{"formula": "Si", "case": "complex of a substitutional indium atom and a sodium interstitial, charge 0, atom: Na with 9 Si at 2.54 to 2.81 Å and 1 In at 2.59 Å, part of the defect", "xc": "PBEsol ΔSCF on r2SCAN geometries", "remark": "such values missed their lab check, which had only other elements; one k-point can split like atoms by about 0.3 eV", "Na 1s core-level shift with respect to the sodium interstitial in the +1 charge state [eV]": -0.44}
{"formula": "wurtzite ZnO", "sg": "P63mc", "case": "F on O's site next to Na on Zn's site, charge 0, atom: Na with 3 O at 2.16 to 2.18 Å and 1 F at 2.19 Å, part of the defect", "xc": "HSE06 ΔSCF on r2SCAN geometries", "remark": "such values missed their lab check, which had only other elements", "Na 1s core-level shift with respect to Na_Zn in the -1 charge state [eV]": 0.97}
{"formula": "quartz (SiO₂)", "sg": "P3₂21", "case": "complex of a germanium substitutional on silicon and a sodium interstitial, charge +1, atom: Na with 6 O at 2.18 to 2.50 Å and 2 Si at 2.79 to 2.82 Å, part of the defect", "xc": "r2SCAN ΔSCF", "remark": "such values missed their lab check, which had only other elements", "Na 1s core-level shift with respect to the sodium interstitial in the +1 charge state [eV]": -0.09, "initial-state contribution to the Na 1s core-level shift relative to interstitial Na in charge state +1 [eV]": -0.06, "final-state component of the Na 1s CLS (vs. Na_i with q = +1) [eV]": -0.03}